Compound & Space group & System & Functional & Remark & Result \\
\hline
clean Cu(110) & - & ordered monolayer of the phosphonic acid C4H11O3P (R-PO(OH)2 → RPO3H* + ½ H2, R = butyl), packing density 3.19 molecules/nm², 2 per supercell & rev-vdW-DF2 & not checked against measurements; a thicker slab binds a little more weakly & energy change per molecule on reaction of the gas with the uncoated surface (negative if energy is released) -2.12 eV; SAM formation energy per area vs the unfunctionalized surface and gas-phase precursor (favorable when negative) -6.8 eV/nm² \\
m-HfO$_2$(-111) surface with mixed hydroxylation, 2.3 bridging and 2.3 terminal OH per nm² & - & reaction O-H* + CoCp2 → O-Co(C5H5)* + CpH (first ligand exchange), 1.31 nm² simulation cell & rev-vdW-DF2//r2SCAN+rVV10 & r2SCAN+rVV10 missed its lab check on barriers; a higher saddle may lie on the way; a spin crossing wasn't calculated; the barrier may be largely the molecule's release from another site & activation barrier from the adsorbed state 1.23 eV; saddle-point energy relative to the separated reactants 0.42 eV; E$_a$,rev (from adsorbed products) 0.32 eV; E$_a$,overall incl. desorption (largest energy increase from any state to a later one) 1.53 eV \\
amorphous oxide of Ga and Zn in the atomic ratio 2:1 & - & Ga atom (bonded to 4 O; 2.90 Å from the defect) at interstitial H (charge +1; as a hydroxyl; nearest metals Zn at 2.4 Å, Ga at 2.5 Å, Ga at 2.8 Å, Ga at 2.8 Å and Ga at 2.9 Å) & DFT-r2SCAN & not checked against measurements; a learned potential made the glass; includes a lasting rearrangement of the glass; without the cell's charged background, about 0.2 eV higher per unit of positive charge; with the core hole its sign may differ & initial-state Ga 1s core-level shift (CLS) from the mean Ga binding energy in the defect-free film 0.49 eV; Ga 1s binding energy shift in the initial-state approximation, relative to the same atom without the defect 0.18 eV \\
near-interface oxygen vacancy in a-HfO$_2$/a-SiO$_2$ & - & 0.8 Å into the a-SiO$_2$ from interface 1 & TASK & one site in one model; one charge is only metastable; a lower state of another sort isn't counted; the same calculation in HSE06 missed its lab check & defect level (0/-2) above E$_V$ of a-HfO$_2$ 5.57 eV \\
SiCl(CH$_3$)$_3$ + PH$_3$ → CH$_3$SiCl(CH$_3$)PH$_2$ + CH$_4$ (gas-phase protonolysis) & - & - & transition-state theory with Eckart tunneling on PW6B95-D3(BJ)//ωB97X-D3(BJ) & the same calculation in ωB97M-V missed its lab check on rates & log10 rate constant (cm3 molecule-1 s-1, 100 °C, high-P limit) -50.7; log10 rate constant (cm3 molecule-1 s-1, 200 °C, high-P limit) -42.9; log10 rate constant (cm3 molecule-1 s-1, 300 °C, high-P limit) -37.8; log10 rate constant (cm3 molecule-1 s-1, 400 °C, high-P limit) -34.2 \\
B4 ZnO & - & $\mathrm{C_{i}}$ center, charge state +1, 1 unpaired electron, free-carrier scattering neglected, defect concentration 1 × 10²⁰ cm⁻³ & HSE06 (partly with r2SCAN force constants) + T-matrix and Boltzmann transport & the same calculation in r2SCAN missed its lab check on dopants that give free carriers; the defect's scattering is probably a little low; leaves out scattering by the defect's spin or reorientation; from a small supercell, whose images affect the defect strongly; rough, as an atom is too loosely held to be harmonic & phonon thermal conductivity normal to the c-axis at room temperature 35.0 W/m-K; phonon thermal conductivity parallel to the c-axis at room temperature 35.1 W/m-K \\
initially clean Al(100) with 0.8 F atoms added per nm² & - & recoil ejection of AlF from the surface, kick along the outward normal to the group AlF as a whole with ligands that it shared with its neighbours, which has 8 Al-Al and 1 F-Al bonds to the surface and whose Al lies 1.16 Å below the highest atom, 1.27 nm² cell at 0 K & r2SCAN+rVV10 on r2SCAN geometries & the same calculation in r2SCAN missed its lab check on differences between elements' cohesive energies & ΔE for removal of neutral AlF to infinity (all atoms frozen) 3.02 eV \\
amorphous oxide of In and Ga in the atomic ratio 1:2 & - & O atom (bonded to 3 Ga; 3.35 Å from the defect) at interstitial H (charge +1; as a hydroxyl; nearest metals Ga at 2.5 Å, Ga at 2.6 Å, Ga at 2.8 Å, Ga at 2.9 Å and In at 3.1 Å) & HSE06 on r2SCAN geometries & such values missed their lab check; a learned potential made the glass; includes a lasting rearrangement of the glass & ¹⁷O quadrupole coupling C_Q (eQV_zz/h) 5.79 MHz \\
amorphous indium gallium zinc oxide with an atomic ratio of In:Ga:Zn = 1:1:4 & - & In atom (neighbours O at 2.06, 2.15, 2.23, 2.23 and 2.39 Å; H at 1.83 Å; nearest metal Zn at 3.03 Å; 1.83 Å from the defect) at interstitial H (charge -1; as H on metal; nearest metals In at 1.8 Å, In at 2.1 Å, Zn at 2.2 Å, Zn at 2.4 Å and Zn at 3.2 Å) & DFT-r2SCAN & not checked against measurements; a learned potential made the glass; usually not the lowest form at this charge; without the cell's charged background, about 0.2 eV higher per unit of positive charge; with the core hole its sign may differ & initial-state In 1s core-level shift (CLS) from the mean In binding energy in the defect-free film -0.11 eV; In 1s binding energy shift in the initial-state approximation, relative to the same atom without the defect -0.40 eV \\
bare Ni(111) & - & ordered monolayer of the phosphonic acid C2H7O3P (R-PO(OH)2 → RPO3H* + ½ H2, R = ethyl), 3.21 molecules per nm², 1 per cell & r2SCAN+rVV10 on rev-vdW-DF2 geometries & not checked against measurements & energy change per molecule on reaction of the gas with the uncoated surface (negative if energy is released) -1.96 eV; work function of the unfunctionalized surface 5.01 eV \\
zinc-blende GaAs & - & ($\mathrm{Se_{As}}$ + $\mathrm{V_{As}}$) complex, μ$_{tot}$(q = 0) = 0 μB, μ$_{tot}$(q = -1) = 1 μB & DFT-HSE06 & one charge is never the lowest (negative U); the same atoms are lower as another defect; it has rearranged away from the named sites; such energies were too low in their lab check & vertical defect-to-conduction-band transition energy, initial charge -1 1.05 eV; E$_{em}$ for hole capture at q = -1 (vertical, if radiative) 0.30 eV \\
BN & - & lattice N atom given an initial recoil energy, hexagonal BN structure, bonded to 3 B, 192-atom cell at 0 K, at r2SCAN+rVV10's lattice, kicked about 3° off [11-20], 33° from pointing at a bonded neighbour, on a line that passes 0.1 Å from the N atom 2.5 Å ahead, one trajectory after a recoil of 32.6 eV & RPBE on r2SCAN geometries & not checked against measurements & excess potential energy ΔE$_{pot}$ over the pristine lattice at the trajectory's highest-energy snapshot 24.04 eV \\
rutile SnO$_2$ & P4$_2$/mnm, No. 136 & $\mathrm{Hg_{Sn}}$ center, μ$_{tot}$(q = -1) = 1 μB, μ$_{tot}$(q = -2) = 0 μB & HSE06 + one-dimensional multiphonon theory & from an extrapolated curve; other routes probably dominate; such values missed their lab check badly, and real capture can be far faster & hole capture cross section by direct multiphonon emission at room temperature for the defect in charge state -2 2.6e-22 cm²; hole capture cross section by direct multiphonon emission at 150 K for the defect in charge state -2 1.1e-22 cm²; hole capture cross section by direct multiphonon emission at 450 K for the defect in charge state -2 1.2e-21 cm²; hole capture coefficient C$_p$ at room temperature by direct multiphonon capture, initial charge state -2 2.5e-15 cm³/s; activation energy of the hole capture cross section near 300 K for charge state -2 0.07 eV \\
alpha-GaN & - & ($\mathrm{Al_{Ga}}$ + $\mathrm{Be_{i}}$) complex, charge +2, Cs symmetry, local vibrational mode: the 2nd highest of 10 found about its light atoms & RPBE at r2SCAN's lattice & further local modes may be missing & harmonic frequency ω 819 cm⁻¹ \\
diffusion of the interstitial C along the coincidence interface of tetragonal MoSi2(110) with Ti(0001) & - & matched at 4:9 surface cells, rotated by 0.1°, Ti strained by 2.8% and 2.5% & RPBE & the same calculation in r2SCAN missed its lab check; an idealized interface; the defect probably lies lower away from the interface & [-111] migration barrier 1.31 eV; in-plane diffusion barrier normal to [-111] 1.31 eV; migration barrier along the easiest direction, referenced to bulk 0.95 eV; migration barrier in the easiest direction minus the bulk's, plus the segregation energy -3.83 eV \\
substitutional Rh at the Co site 0.1 Å below the Co/Si-terminated CoSi(100) surface & - & - & rev-vdW-DF2 & this method missed its lab check on pure metals & segregation energy ΔE$_{seg}$ referenced to a like site 4.3 Å beneath the surface (negative values favour this site) -0.69 eV \\
Ta/Rh(100), single adatom at a close-packed step & - & - & transition-state theory on r2SCAN+rVV10 with PBEsol's prefactor & this method missed its lab check on barriers; the program warned about an electronic state; the slab's magnetism may be an artefact & rate constant k(25 °C) per path for hops along the step's lower edge 0.0017 s⁻¹; rate constant k(100 °C) per path for hops along the step's lower edge 2.1 s⁻¹; rate constant k(250 °C) per path for hops along the step's lower edge 6600 s⁻¹; rate constant k(400 °C) per path for hops along the step's lower edge 580000 s⁻¹ \\
cubic MgO & Fm-3m, No. 225 & $\mathrm{Ni_{Mg}}$ center, μ$_{tot}$(q = +2) = 0 μB, μ$_{tot}$(q = +1) = 1 μB & DFT-HSE06 & - & configuration-coordinate difference ΔQ between the q = +2 and q = +1 equilibrium geometries 1.53 amu^½ Å; maximum atomic displacement between charge states +2 and +1 0.22 angstrom \\
cubic NiSi$_2$ & Fm-3m, No. 225 & $\mathrm{Cr_{Ni}}$ center, chemical-potential range limited by precipitation of the pure elements or by vacancies forming spontaneously, without other compounds as competing phases & optB86b-vdW on r2SCAN geometries & not checked against measurements & dissolution energy of Cr from bulk Cr (Ni-rich) 0.69 eV; dissolution energy of Cr from bulk Cr (Si-rich) -0.30 eV \\
orthorhombic TiSi & Pnma, No. 62 & Re hopping between interstitial positions, setting with b shortest and a longest & optB86b-vdW on r2SCAN geometries & not checked against measurements & migration barrier E$_m$ (∥ [010]) 1.07 eV; 3D migration barrier 1.52 eV; highest saddle-point energy along the Re diffusion path relative to bulk Re 6.00 eV; energy of the true interstitial relative to the lowest-energy configuration, in which it occupies a host site 0.24 eV; activation energy for migration as a true interstitial, with no stop on a host atom's site 0.83 eV \\
4H-SiC & P6$_3$mc, No. 186 & ($\mathrm{Si_{C}}$ + $\mathrm{F_{i}}$) complex, 4H polytype, charge +1, on the C site with 4 Si at 1.89 Å, atom: C with 5 Si at 1.92 to 2.38 Å, 4.0 Å from the defect & HSE06 ΔSCF on r2SCAN geometries & such values missed their lab check & C 1s XPS chemical shift vs. the equivalent site in the defect-free crystal 0.77 eV; C 1s BE shift referenced to the mean over C sites in the pristine host 0.79 eV \\
cubic ordered Ga$_{0.25}$Al$_{0.75}$P & P-43m, No. 215 & $\mathrm{Rh_{Ga}}$ center, ordered alloy & DD-RSH-CAM & less sure for a partly filled d or f shell & donor level (+/0) above E$_v$ 0.80 eV; donor level (+/0) below E$_c$ 1.67 eV; acceptor level (0/−) above E$_v$ 1.14 eV; acceptor level (0/−) below E$_c$ 1.32 eV \\
free-standing 6-cation-layer (0001) slab of hexagonal P-3m1 La$_2$O$_3$ & - & (a, b, c) = (3.9, 3.9, 6.1) Å for indexing, bare slab in a (2 × 2) simulation cell & r2SCAN+rVV10 & not checked against measurements & E$_{surf}$ (mean of both faces) 0.97 J m-2; film energy relative to the bulk hexagonal (P-3m1) phase 270.8 meV per cation; absolute vacuum-level difference between the two surfaces 0.00 eV \\
a layer of atomic N on the Si-terminated MnP-type RhSi(011) surface & - & axes b < a < c, 10.1 N atoms/nm² & RPBE on rescaled rev-vdW-DF2 geometries & the same calculation in rev-vdW-DF2 missed its lab check on pure metals; metastable, as a structure with a displaced host atom lies over 1 eV lower & ⟨E$_{ads}$⟩ per N, reference NH$_3$(g) − 3/2 H$_2$(g), negative if exothermic 1.73 eV \\
initially clean Ru(0001) with 1.3 F atoms added per nm² & - & recoil ejection of F from the surface, single recoil event of 4.323 eV, outermost F knocked outward at 0° to the surface normal, 3 F-Ru bonds to the substrate, 0.76 nm² supercell at 0 K & r2SCAN molecular dynamics & the fragment may still share charge with the slab where its flight was stopped & ΔPE at 8.32 fs 0.77 eV; ΔPE at 18.07 fs 1.91 eV; ΔPE at 27.94 fs 2.67 eV; ΔPE at 42.37 fs 3.17 eV; ΔPE at 58.95 fs 3.39 eV \\
tetragonal NbAs & I4$_1$md, No. 109 & self-supporting film (orientation (001), thickness 2.95 nm), thickness: 20 atomic layers, termination: asymmetric (Nb on top), top-side adsorbate: ordered O at 8.3 atoms/nm², temperature: 300 K, transport axis: in-plane <100> with the lower conductance & DFT-r2SCAN & not checked against measurements & ballistic electrical conductance per unit transverse length 6.20 G₀/nm; Sharvin conductance per unit cross section G$_{Sh}$/A 0.163 ×10¹⁵ S/m²; area-normalized ballistic conductance relative to bulk 3.23; fraction of bulk conductivity at the same constant scattering time 2.77 \\
amorphous oxide of Ga and Zn in the atomic ratio 1:2 & - & O atom (neighbours Ga at 1.87 Å (which has 4 O), Ga at 1.91 Å (4 O), Zn at 2.00 Å (4 O), Zn at 2.38 Å (5 O)), sample 2, generated by quenching, no defect introduced, smeared by 1 eV, energy axis anchored to the peak position measured for ZnO & r2SCAN with a full core hole & such values missed their lab check; a learned potential made the glass & leading-edge position of the O K-edge XAS at σ$_{abs}$ = 0.25 Mb 532.76 eV; center of gravity of the O K-edge absorption from 528 to 548 eV 538.61 eV; location of the 1st of 2 maxima in the O K-edge absorption cross-section 534.8 eV; absorption peak position E$_{peak}$ at the O K edge (peak 2 of 2) 536.8 eV \\
c-In$_2$O$_3$ & - & $\mathrm{N_{O}}$ center, charge +2, spin 1/2, about C1 symmetry, nucleus: In with 5 O at 2.09 to 2.19 Å, 3.45 Å from the atom with the most spin & DFT-HSE06 & the isotropic part lacks core polarization & A$_{iso}$(¹¹⁵In) -16.1 MHz; axial hyperfine parameter b for indium-115 (with A∥ = a + 2b) 0.96 MHz \\
gaseous W(CO)(NO) & - & name: carbonyl(nitrosyl)tungsten & binary-encounter-Bethe (BEB) theory on G0W0 levels//ωB97X-D3(BJ) & not checked against measurements & total electron impact ionisation cross-section at 50 eV 13.0 Å²; total electron impact ionisation cross-section at 70 eV 13.6 Å²; total electron impact ionisation cross-section at 100 eV 13.3 Å²; total electron impact ionisation cross-section at 200 eV 10.8 Å²; total electron impact ionisation cross-section at 500 eV 6.48 Å²; total electron impact ionisation cross-section at 1000 eV 3.97 Å² \\
Al diffusion along the coincidence interface of Rh(111) with Ti-terminated TiN(111) & - & matched at 16:13 surface cells, rotated by 13.9°, TiN strained by -0.4% and -0.4% & DFT-PBEsol & the same calculation in r2SCAN missed its lab check; an idealized interface; metastable, as the host can rebuild around the defect & energy of the Al_Rh–V_Rh pair relative to the most stable Al state there 1.49 eV \\
β-Si3N4 & P63/m & interstitial Rh, charge -2, spin 1/2, about C3h symmetry, nucleus: N with 3 Si at 1.73 to 1.78 Å and 1 Rh at 2.55 Å, 2.55 Å from the atom with the most spin, mean of 3 alike & DFT-HSE06 & this charge is never the stable one & ¹⁴N isotropic hyperfine coupling constant 16.2 MHz; ¹⁴N anisotropic hyperfine constant b (A∥ = a + 2b) 2.70 MHz; e²Qq/h (¹⁴N) -1.66 MHz; η 0.23; Voronoi spin population of the atom 0.055 electrons; PAW-sphere s spin population of the atom 0.006 electrons \\
β-PbF2(111) & - & reaction Pb(HCOO)2* → Pb vacancy + Pb(HCOO)2(g) at a top Pb atom (originally bonded to 7 F), 1.35 nm² cell & RPBE//r2SCAN+rVV10 & not checked against measurements; may include a rearrangement of the surface; the vacancy's form may be peculiar to r2SCAN+rVV10 & E$_{des}$ of the etch product 0.49 eV \\